First-principles data

Within r²SCAN+rVV10, a free-standing Hf0.5Zr0.5O2 slab (parent phase: non-polar orthorhombic Pbcn, orientation: (111), cation layers: 5) (orientation given in the axes of a 4.9 × 5.7 × 5.2 Å cell, Hf planes alternating with Zr planes, 1 HF per surface, in-plane cell area 48 Å²) (remark: not checked against measurements; it may have no barrier to the lower form; sensitive to the arrangement of H; only metastable) is found to have an avg. bond length of OH bound to 2 cations (higher-E_vac face) of 2.15 Å and an average Bader charge of OH bridging 2 cations on the termination with the higher vacuum level of -0.67 e.